DFT results

At the r2SCAN level, Cu2O, doped with 10^15 cm⁻³ Ca, grown at 860 °C with anion share 1 and 10^0 bar of hydrogen, annealed at 500 °C (remark: hydrogen from H2 or its compound with the anion, whichever gives it the lower chemical potential) shows a log10 of the compensating charge concentration in cm⁻³ of 15.97. At the r2SCAN+rVV10 level, monoclinic LuErCl6 (space group C2/c) shows an enthalpy of formation of -2.6 eV atom⁻¹. At the r2SCAN level, tetragonal Ru2BaAsP (space group P4/mmm) shows an enthalpy of formation of -0.9 eV atom⁻¹. At the r2SCAN level, orthorhombic CuZr2Ge4 (space group Cmcm) shows an enthalpy of formation of -0.6 eV atom⁻¹. At the r2SCAN+rVV10 level, AgCu3Cl4 (space group P-43m) shows a calculated VBM–CBM gap of 0.8 eV. At the r2SCAN level, orthorhombic molybdenum borocarbide (space group Cmcm) shows a volume of 10 Å³ per atom. At the r2SCAN level, BN: monolayer hexagonal BN with 2 B and 2 O added, and 1 N removed, structure 6a1f10 shows an energy relative to the starting structure of -0.33 eV. At the HSE06 level, Zn3S2F2 (space group C2/c) shows a calculated direct gap Eg^dir of 3.83 eV. According to LDA, hexagonal ZnTi2N (space group P6_3/mmc) (compare: structure) has a volume in the local-density approximation of 12.39 Å³ per atom and an E_form calculated within the LDA of -1.248 eV atom⁻¹. At the r2SCAN level, LaRhGa (space group Pnma) shows a magnetic moment per atom of 0.0 Bohr magnetons per atom. According to PBEsol, trigonal V2MgSr3O9 (space group P-3m1) (compare: mixture) has a volume V from the PBE functional revised for solids (PBEsol) of 11.46 Å³ per atom and a PBEsol formation energy of -2.834 eV atom⁻¹. According to r2SCAN, tetragonal Cu8Pt (space group I4/mmm) has a volume of 12 Å³ per atom. According to r2SCAN+rVV10, the (110) surface of K2CaRuH6 (space group Fm-3m) has a γ_surf of 1.0 J m⁻². In the lab, Sc (hcp, P63/mmc) shows a work function of 3.5 eV. According to PBE, the (100) surface plane of cubic scandium (space group Fm-3m) has an electron work function of 2.9 eV. At the r2SCAN level, rhombohedral SnBO3 (space group R-3) shows a magnetic moment per atom of 0.0 Bohr magnetons per atom. According to r2SCAN, hexagonal InNiLa (space group P-62m) has a density of 7.74 g/cc, a decomposition energy (negative if stable) of 41 meV atom⁻¹, a cohesive energy (E_coh) of 4.16 eV atom⁻¹ and a density of states at the Fermi energy of 0.94 per eV per atom.